{"formula": "amorphous SiO₂ functionalized with 4.1 Si-CH₃ groups per square nanometer", "case": "reaction MoCl5 → MoCl4* + Cl* (opening one of the surface's Si-O bonds), 1.45 nm² cell, gas at 10 Pa", "xc": "transition-state theory on optB88-vdW//r2SCAN+rVV10", "remark": "r2SCAN+rVV10 missed its lab check on sticking probabilities; may include the release of crowding strain; one patch of a glass that a learned potential made; the slab may have a lower form; with estimated vibrations", "log10 of the surface reaction rate constant relative to the adsorbed state, k in s⁻¹, T = 250 °C": -6.0}
{"formula": "low-density amorphous InGaZnO₄ (5.24 g/cm³)", "case": "In atom (neighbours O at 2.08, 2.08, 2.23, 2.40 and 2.47 Å; nearest metal Zn at 2.98 Å; 3.77 Å from the defect) at an O vacancy holding one H (charge 0; as H on metal; the missing O was bonded to 2 Ga and 1 Zn; nearest metals Ga at 1.7 Å, Ga at 1.8 Å, Zn at 3.1 Å, Zn at 3.4 Å and In at 3.8 Å)", "xc": "LAK on r2SCAN geometries", "remark": "a learned potential made the glass; this form is never the stable one in HSE06", "N_s↑ − N_s↓ in the atom's PAW sphere [electrons]": 0.029, "atomic p spin population (PAW sphere) [electrons]": 0.031, "l = 2 spin population in the atom's PAW augmentation sphere [electrons]": 0.009}
{"formula": "reaction MoCp2* + O* → Mo(Cp)* + cyclo[CH(O)CHCHCHCH]* on Mo(111)", "xc": "RPBE//rev-vdW-DF2", "remark": "only an estimate, as no saddle converged", "ΔE‡ from the separately adsorbed reactants [eV]": 2.22}
{"formula": "CO₂ on clean Si₀.₅Ge₀.₅(100)-p(2×2) with buckled dimers", "case": "coverage 0.82 per nm², intact", "xc": "r2SCAN+rVV10", "remark": "one random arrangement of the alloy", "substrate deformation energy E_def,sub [eV]": 0.52, "ΔE_def of the adsorbate [eV]": 3.33, "interaction term of the adsorption energy, with adsorbate and surface in their deformed geometries [eV]": -4.61, "nonlocal dispersion component of E_ads [eV]": -0.14, "adsorption-induced change in zero-point energy [eV]": 0.01, "highest normal-mode wavenumber of the adsorbate in the harmonic approximation [cm-1]": 1829}
{"formula": "layer of surface-bound Cl atoms on (021)-oriented ZrSi₂ with silicon termination (unit cell with c < a < b)", "case": "0.92 nm² cell", "xc": "r2SCAN+rVV10//rev-vdW-DF2", "remark": "not checked against measurements", "adsorbate formation energy averaged over the layer, 1.1 nm⁻², with the chemical potential set by Cl₂(g) [eV]": -2.73, "adsorbate formation energy averaged over the layer, 3.3 nm⁻², with the chemical potential set by Cl₂(g) [eV]": -2.69, "adsorbate formation energy averaged over the layer, 4.4 nm⁻², with the chemical potential set by Cl₂(g) [eV]": -2.52, "adsorbate formation energy averaged over the layer, 5.5 nm⁻², with the chemical potential set by Cl₂(g) [eV]": -2.40, "adsorbate formation energy averaged over the layer, 6.6 nm⁻², with the chemical potential set by Cl₂(g) [eV]": -2.33}
{"formula": "GaSb", "sg": "F-43m", "case": "screw-oriented perfect dislocation, Burgers vector 1/2⟨110⟩, line along ⟨110⟩, lowest core structure found, dipole array with cores 21 Å apart", "xc": "dielectric-dependent r2SCAN hybrid on r2SCAN geometries", "remark": "not checked against measurements; a split core, whose energy depends on the cell; the lowest core is split in two, so its energy depends on the cell", "total dislocation energy per unit length, core plus elastic [eV/Å]": 0.618}
{"formula": "bare Cu(111)", "case": "O atom (in C4FeO4; bonded to C; one of 4 alike) of reacted Fe(CO)5 (split into C4FeO4 (on Cu) and CO (on Cu)), coverage 1.14 per nm²", "xc": "RPBE ΔSCF on r2SCAN+rVV10 geometries", "remark": "its lab check passed, but had no case like this; other products may be lower", "O 1s binding energy (referenced to the Fermi level, calibrated to one measured line) [eV]": 531.59}
{"formula": "CoCp(CO)2 adsorbed on fluorinated monoclinic HfO2(-111), with 18.3 F per nm²", "case": "coverage 0.76 per nm², intact", "xc": "r2SCAN+rVV10", "remark": "the surface is metastable, as it has a lower form; a bond of the surface opens", "shortest O_ads–Hf_surf bond distance [Å]": 2.32, "largest Δd(Co-C) on adsorption [Å]": -0.046, "largest C-C bond length change, adsorbed minus free molecule [Å]": 0.040, "largest Δd(C-O) on adsorption [Å]": 0.030}
{"formula": "CdTe", "case": "Hᵢ, charge -1, C2v symmetry, local vibrational mode: the 3rd highest of 3, a bend or wag of H across its bonds to Cd and Cd", "xc": "r2SCAN", "fraction of the mode's kinetic energy localized on the defect's H atom": 0.99, "angle between ⟨110⟩ and the displacement of the defect H atom [°]": 0}
{"formula": "amorphous In-Ga-Zn oxide (In:Ga:Zn = 2:1:2)", "case": "Zn atom (bonded to 3 O and 1 H; to 4 O without the defect; 1.87 Å from the defect) at an O vacancy holding one H (charge -1; as H on metal; the missing O was bonded to 1 In, 1 Ga and 1 Zn; nearest metals Ga at 1.9 Å, Zn at 1.9 Å, In at 2.2 Å, In at 3.5 Å and Ga at 3.5 Å)", "xc": "HSE06 on r2SCAN geometries", "remark": "such values missed their lab check; a learned potential made the glass; it may ionize in a larger cell; metals trap two of the electrons, and in HSE06 such forms are almost never as stable as charge +1; the sign means little, as η is near 1", "electric quadrupole interaction constant C_Q(⁶⁷Zn) [MHz]": 29.2}
{"formula": "single Ta atom on freestanding pristine monolayer HfSe₂ in the 1T phase", "xc": "rev-vdW-DF2 on r2SCAN+rVV10 geometries", "remark": "not checked against measurements", "trans-sheet penetration energy barrier measured from the as-landed position [eV]": 1.30}
{"formula": "C atom at an interstitial site inside a suspended 2H-MoSe₂ monolayer", "xc": "rev-vdW-DF2", "remark": "the same atoms are lower as another defect; not checked against measurements", "formation energy when neutral (from graphite) [eV]": 3.55}
{"formula": "InP", "case": "V_P, charge +3, atom: P with 4 In at 2.49 to 2.61 Å, 4.2 Å from the defect", "xc": "HSE06 ΔSCF on r2SCAN geometries", "remark": "such values missed their lab check, which had only other elements; one k-point can split like atoms by about 0.3 eV", "P 2p core-electron binding energy shift (ΔCEBE) relative to the pristine lattice [eV]": 0.84}
{"formula": "Sb substituting for Si at the tetragonal WSi₂(110)/Ta-terminated WC-type TaN(0001) coincidence interface", "case": "one solute atom per 0.71 nm², matched at 4:9 surface cells, rotated by 0.2°, TaN strained by 3.1% and 2.3%", "xc": "r2SCAN", "remark": "not checked against measurements; an idealized interface, with no sites tried inside the TaN; the host has moments that may be an artifact; the conductor would break within itself first", "substitutional-solute segregation energy to the WSi₂ fracture surface from bulk WSi₂ (negative for favorable segregation) [eV]": -3.13}
{"formula": "isolated neutral Li–Hf atom pair", "case": "lowest electronic state found, relative to the separate atoms", "xc": "scalar-relativistic LDA", "remark": "not checked against measurements", "V(r = 0.125 Å) [eV]": 9115.2, "V(r = 0.15 Å) [eV]": 6516.2, "V(r = 0.2 Å) [eV]": 3607.9, "V(r = 0.25 Å) [eV]": 2179.6, "V(r = 0.3 Å) [eV]": 1414.6, "V(r = 0.35 Å) [eV]": 964.6}
{"formula": "4H-SiC(11-20) that is otherwise covered with H", "case": "reaction PH2* → PH* + H* (decomposition of an adsorbed fragment; the group's H moves to a surface C atom that is bonded to its site) at two bonded surface atoms (Si-PH2 and bare C), 1.07 nm² cell", "xc": "rev-vdW-DF2//r2SCAN+rVV10", "remark": "r2SCAN+rVV10 missed its lab check on barriers", "E_a [eV]": 0.91, "activation energy of the reverse reaction [eV]": 1.73}